{"formula": "CaF2", "sg": "Fm-3m", "case": "(111) surface, 15.6 Å film", "xc": "PET-MAD-S 1.6 (machine-learned potential)", "surface energy σ [J m⁻²]": 0.50, "measured": "surface energy = 0.45 J/m² (single crystal, (111) face, low temperature, cleavage)"}
{"formula": "MoN (110) surface", "sg": "I4/mmm, #139", "case": "thickness t = 4.0 Å", "xc": "PBE", "calculated bandgap [eV]": 0.00, "measured": "bulk MoN (phase not stated): band gap = 0 eV (a metal, no gap)"}
{"formula": "2H-SiC", "sg": "P63mc", "case": "(10-10) surface, 10.7 Å film, hydrogen-capped", "xc": "LDA", "ionization energy [eV]": 5.08}
{"formula": "B1 BaTe (110) surface", "case": "thickness t = 19.7 Å", "xc": "HSEsol", "electron affinity χ [eV]": 2.62, "measured": "BaTe (cubic, Fm-3m): electron affinity = 1.43 eV (298 K)"}
{"formula": "ordered Ge2.5Si0.5N4", "sg": "I-4, #82", "case": "neutral germanium monovacancy (V_Ge) (site 1 of 2), vs. pure elements, 28 atoms/cell", "xc": "r2SCAN", "remark": "doubtful: it includes the strain energy of another functional's geometry", "formation enthalpy [eV]": 7.92}
{"formula": "NaTaO3", "sg": "Cmcm", "case": "(100) surface, 7.2 Å film", "xc": "MS2", "calculated bandgap [eV]": 4.19, "measured": "NaTaO3 (perovskite): band gap = 4.0 eV (undoped photocatalyst)"}
{"formula": "SnSi2 (11-20) surface", "sg": "P3m1, #156", "case": "slab thickness 4.1 Å, H-passivated", "xc": "PBEsol", "electron affinity χ [eV]": 3.05}
{"formula": "chalcopyrite MgSiP2 (110) surface", "sg": "I-42d, #122", "case": "thickness t = 8.1 Å", "xc": "LDA", "ionization energy [eV]": 5.60}
{"formula": "Ta4CN", "sg": "P-3m1, #164", "case": "neutral antisite nitrogen on the carbon sublattice (N_C), vs. pure elements, 24 atoms/cell", "xc": "PBEsol", "formation enthalpy [eV]": -0.92}
{"formula": "SnBiSbTe4", "sg": "R3m, #160", "case": "2D form, 2L", "xc": "SCAN", "calculated min. direct gap [eV]": 0.469}
{"formula": "HfTiGeSi3", "sg": "C2", "xc": "PBE", "unit-cell edge length a [Å]": 4.989, "lattice constant b [Å]": 8.555, "c [Å]": 5.071, "density [g/cm^3]": 6.751, "mean nearest-neighbour (NN) spacing [Å]": 2.620, "angle between the a and c axes of the conventional cell [deg]": 119.4}
{"formula": "TaWMo", "sg": "I4mm, #107", "case": "neutral antisite molybdenum on the tungsten sublattice (Mo_W), periodic cell with 27 atoms", "xc": "r2SCAN", "density of states within about 0.4 eV of the Fermi energy [states/eV per atom]": 0.418}